We ran r2SCAN on FeCo<sub>2</sub>Ni<sub>4</sub> in R3m, #160 and found that its frequency of the lowest Γ-point optical mode (negative values denote imaginary frequencies) is 60.52 1/cm.
When a (110) film of TiV<sub>2</sub> (~9 Å thick) is calculated with HSE06, the computed VBM–CBM gap is 0.00 eV.
We ran PBEsol on a (110) film of NiFe (slab thickness ca. 9 Å, Miller indices {100} in the underlying cubic lattice, Ru substitution at the outermost Fe positions) and found that its mean nearest-neighbor separation is 2.450 Å, its height difference Δz between the highest and lowest atoms is 7.117 Å and its nearest-neighbour distance from a substitution site to the rest of the slab is 2.494 Å.
When a B-on-Ga substitution in GaAl<sub>3</sub>P<sub>3</sub>As in Cm, #8 (on 1 of 4 sublattice sites) is calculated with r2SCAN, the unit cell dimension a is 12.82 Å, the lattice parameter b is 3.860 Å, the unit cell dimension c is 6.703 Å, the mean dopant-site bond length (CN = 4) is 2.083 Å and the change in average atomic volume is -3.012 %.